Calculated properties

| Crystal | Symmetry | Method | Result |
|---|---|---|---|
| Hf$_{2}$Se$_{3}$ | #148 | r²SCAN | elastic constant C$_{11}$ 127 GPa; elastic constant C$_{12}$ 33.9 GPa; elastic constant C$_{13}$ 56.2 GPa; elastic constant C$_{33}$ 124 GPa; elastic constant C$_{44}$ 59.3 GPa; elastic constant C$_{14}$ 0.1 GPa |
| C$_{26}$H$_{32}$N$_{4}$O$_{8}$Zn | #2 | r2SCAN+rVV10 | elastic constant C$_{44}$ 6.6 GPa; elastic constant C$_{55}$ 14.1 GPa; elastic constant C$_{66}$ 13.8 GPa; elastic constant C$_{14}$ -1.3 GPa; elastic constant C$_{15}$ 12.2 GPa; elastic constant C$_{16}$ -3.9 GPa |